Calculated properties

| Compound | Case | Functional | Remark | Spin-up minus spin-down electron count in the atom's Voronoi cell [electrons] |
|---|---|---|---|---|
| silicon | rhenium interstitial (Reᵢ), charge 0, spin 1/2, about D2 symmetry, nucleus: Si with 4 Si at 2.35 to 2.39 Å and 1 Re at 2.72 Å, 2.72 Å from the atom with the most spin, mean of 2 alike, the higher in isotropic coupling's size of 2 such | DD-PBE0 on HSE06 geometries | sensitive to the k-mesh | 0.012 |